Crystal  Symmetry  Case  Functional  Remark  Maximum zone-center phonon frequency (no LO-TO splitting) [cm-1]
trigonal CaScCu2Ge2  P-3m1, #164  -  MACE-MPA-0 (machine-learned potential)  without LO-TO splitting  220
rhombohedral TiVC2  R-3m, #166  -  GGA-PBEsol  without LO-TO splitting  745
orthorhombic Al4AsSb3  Amm2, #38  -  r²SCAN  without LO-TO splitting  356
hexagonal NbPtZn  P-6m2, #187  -  PET-MAD-S 1.6 (machine-learned potential)  without LO-TO splitting  239
trigonal Pd9InSb2  P-3m1, #164  in the unit cell of Ni9InSb2  r²SCAN  without LO-TO splitting  342
La2PdIrMg4  Amm2  -  GGA-PBEsol  without LO-TO splitting  261
tetragonal MoIr  P4/mmm, #123  in the unit cell of VIr  GGA-PBEsol  without LO-TO splitting  224
cubic Rh2CuGe  Fm-3m, #225  -  GGA-PBEsol  without LO-TO splitting  233